Mn6Ni16Ge7 (Fm-3m): theory against experiment

Lattice constant a
- calculated, PBE: 11.32 Å
- calculated, PBEsol: 11.18 Å
- experiment: 11.41 Å (Mg6Cu16Si7 type, x-ray diffraction)